DFT results

Task: estimate the TM result for C3 Hf3 N3 Sc2 Y1 (Cm) (remark: doubtful: it includes the strain energy of another functional's geometry).
Answer: enthalpy of mixing ΔH_mix from the C2/m end members YSc2Hf3N6 and YSc2Hf3C6 -101.6 meV atom⁻¹